With DFT-PBEsol, we obtain for As1 O16 P3 Sc2 V2 in No. 8 (spin-restricted) an energy relative to the ferromagnetic start of 625.0 meV per V atom. With DFT (LDA), we obtain for vanadium(III) bromide (VBr3) in No. 12 (AFM stacking of FM (001) layers) (remark: doubtful: it includes the strain energy of another functional's geometry) an energy relative to the ferromagnetic start of 8.85 meV per V atom. With vdW-DF-C09, we obtain for vanadium diselenide (VSe2) in No. 164 (AFM stacking of FM (10-10) layers) (remark: doubtful: it includes the strain energy of another functional's geometry) an energy relative to the ferromagnetic start of 9.25 meV per V atom. With PBEsol+SOC, we obtain for Pt3 V1 in No. 194 (AFM stacking of FM (0001) layers) (remark: doubtful: it includes the strain energy of another functional's geometry) an energy relative to the ferromagnetic start of -1.03 meV per V atom. Calculations on Mg1 N2 V1 in No. 166 (AFM stacking of FM (0001) layers) with HISS (remark: doubtful: it includes the strain energy of another functional's geometry) yield an energy relative to the ferromagnetic start of -0.93 meV per V atom. Calculations on HfVSnS6 in P3m1 (spins alternating (10-10) planes) with DFT (LDA) (remark: doubtful: it includes the strain energy of another functional's geometry) yield an energy relative to the ferromagnetic start of 75.02 meV per V atom. Calculations on Pt3 Se4 Te4 V1 in No. 156 (spin-restricted) with HSE06+D3(BJ) (remark: doubtful: it includes the strain energy of another functional's geometry) yield an energy relative to the ferromagnetic start of 998.4 meV per V atom. With vdW-DF, we obtain for stibivanite (Sb2VO5) in No. 15 (spin-restricted) an energy relative to the ferromagnetic start of 289.9 meV per V atom.